| Compound | Symmetry | Method | Remark | Resistivity from phonons at 300 K (in the basal plane) [μΩ cm] | Resistivity from phonons at 300 K (along c) [μΩ cm] | Electron-phonon coupling constant λ | Electrons' mean free path at 300 K [nm] |
|---|---|---|---|---|---|---|---|
| Ga<sub>4</sub>V<sub>2</sub>Ti | I4/mmm | DFT-PBEsol | doubtful | 37.98 | 34.73 | 0.109 | 11.76 |
| ZnPtTi<sub>4</sub> | P4/mmm | DFT-r2SCAN | - | 27.84 | 66.82 | 0.465 | 3.921 |
| AuTi<sub>4</sub>C<sub>2</sub>S | P-6m2 | DFT-r2SCAN | - | 64.16 | 92.10 | 1.577 | 3.072 |
| Zn<sub>3</sub>Pt | P6<sub>3</sub>/mmc | DFT-r2SCAN | - | 9.756 | 7.047 | 0.422 | 11.05 |